MACE-MPA-0 (machine-learned potential) predicts that ordered Hf0.5Zr0.5N (space group Fdd2, orthorhombic) has an incompressibility of 250 GPa.